First-principles data

compound & space group & system & method & remark & result \\
\hline
rhombohedral NaAg$_2$InCl$_6$ & R3, rhombohedral & (0001) in-plane biaxial strain of -3% & DFT-r2SCAN & without LO-TO splitting & highest zone-center phonon 277 cm-1 \\
CdZn3S4 & Amm2 & on the lattice of MgZn3S4 & DFT-PBEsol & - & lowest optical phonon at the zone centre (negative if imaginary) 46.16 cm⁻¹; mean electronic relative permittivity 6.186; long-wavelength refractive index (mean over directions) 2.487 \\
rhombohedral Al$_2$B$_2$P$_3$Sb & R3m, rhombohedral & - & DFT-PBEsol & - & electron effective mass 0.36 m_e \\
monoclinic CaC$_2$ & C2/c, monoclinic & same cell size and shape as SrC$_2$ & DD-RSH-CAM & - & calculated band gap 4.98 eV \\
tetragonal Nb$_4$N$_5$ & I4/m, tetragonal & [100] axis strained by +1.5%, remaining dimensions unchanged & DFT-r2SCAN & - & mean distance to the nearest neighbour 2.115 Å; shortest distance from N to its first shell of neighbours 2.084 Å; longest distance from N to its first shell of neighbours 2.257 Å \\
rhombohedral Mg$_2$Cd$_3$S$_3$Te$_2$ & R3m, rhombohedral & +1.6% [11$\bar{2}$0] uniaxial strain & DFT-HSE06 & - & mean transverse strain -0.530 % \\
hexagonal ScAlSi & P$\bar{6}$2m, hexagonal & - & DFT-PBEsol & - & lowest optical phonon at the zone centre (negative if imaginary) 160.9 cm⁻¹; resistivity from phonons at 300 K (in the basal plane) 72.98 μΩ cm; resistivity from phonons at 300 K (along c) 44.56 μΩ cm; electron-phonon coupling constant λ 0.328; electrons' mean free path at 300 K 5.875 nm \\
BaNiZnF6 & P312 & - & PBEsol+SOC & - & largest spin moment on one atom 1.665 μB; largest orbital moment on one atom, in size 0.159 μB \\